PBEsol ΔSCF on r2SCAN+rVV10 geometries run on (101) face of alpha-cristobalite SiO₂ carrying 4.9 hydroxyls per square nanometre as single silanols, C atom (in C2H6AlO; bonded to 3 H and C) of the adsorbed product of the step O-AlEt2* + H2O → O-AlEt(OH)* + C2H6 (earlier: AlEt3 monomer binds at O-H and loses Et as C2H6), coverage 0.61 × 10¹⁴ cm⁻² (remark: its lab check passed, but had no case like this; the product may have lower forms) finished: C 1s binding energy (referenced to the vacuum level of the adsorbate-free surface, calibrated to one measured line) = 289.81 eV